DFT results

crystal & symmetry & system & functional & remark & onset of strong absorption (10 per μm) [eV] & reflectance at 589 nm [%] & refractive index at 589 nm & extinction coefficient at 589 nm & refractive index at 193 nm & extinction coefficient at 193 nm \\
\hline
MgCdTe2 & Amm2, No. 38 & under uniaxial strain of +3% in the [010] direction & HSE06 & - & 3.167 & 20.41 & 2.648 & 0.014 & 2.289 & 2.238 \\
Mg2SnO3 & P2/m & - & B1WC & doubtful & 1.173 & 14.23 & 2.177 & 0.245 & 1.973 & 1.002 \\
Ra2SH2 & I4/mmm & - & LDA & - & 3.130 & 20.39 & 2.646 & 0.043 & 1.508 & 1.624 \\
CsRbK2Sr4Bi4 & I4mm, No. 107 & ε_biax = +0.8% in the (001) plane & r²SCAN & - & 2.031 & 29.55 & 3.283 & 0.544 & 0.946 & 1.184 \\
InAl4As4Sb & I-4m2, No. 119 & external pressure of 2 GPa & PBEsol & - & 2.195 & 37.33 & 4.105 & 0.375 & 1.007 & 2.458 \\
Yb4Bi2O & I4/mmm & - & r²SCAN & - & 1.809 & 33.94 & 3.590 & 0.818 & 1.467 & 1.985 \\
delafossite AgAlO2 & R-3m, No. 166 & +1.5% uniaxial deformation along [11-20], cell otherwise fixed & PBEsol & - & 2.888 & 21.51 & 2.730 & 0.000 & 0.937 & 0.810 \\
MgB2GeO6 & R-3 & at 4 GPa & HSE06 & - & 8.117 & 6.722 & 1.700 & 0.000 & 1.875 & 0.000 \\
MgAsP & C222, No. 21 & under +0.75% shear between [001] and [010] & PBEsol & - & 1.973 & 40.14 & 4.365 & 0.620 & 1.219 & 2.437 \\
Li3AsO4 & P-43n, No. 218 & ε_biax = -3% in the (001) plane & LAK & - & 6.137 & 6.814 & 1.706 & 0.000 & 2.097 & 0.238 \\
SbGaCl6 & C2, No. 5 & - & r²SCAN+D3(BJ) & - & 3.454 & 14.22 & 2.211 & 0.000 & 1.666 & 1.560 \\
K3Ag3SbAs & R3m & at 6 GPa & HISS & - & 2.251 & 32.74 & 3.640 & 0.343 & 1.426 & 1.471 \\
BaSrO4 & C2/m, No. 12 & external pressure of 16 GPa & PBEsol & - & 6.329 & 11.72 & 2.041 & 0.000 & 2.734 & 0.206 \\
Cu2CdSiSe2Te2 & C2, No. 5 & - & PBEsol & - & 1.503 & 34.95 & 3.537 & 1.079 & 1.674 & 2.143 \\
SbAlO3 & R3m, No. 160 & - & PBEsol & - & 3.266 & 18.92 & 2.539 & 0.000 & 2.230 & 1.771 \\
TiGeO4 & C2/m & - & GW (G0W0@HSE06) & - & 5.589 & 11.85 & 2.050 & 0.000 & 2.549 & 0.974 \\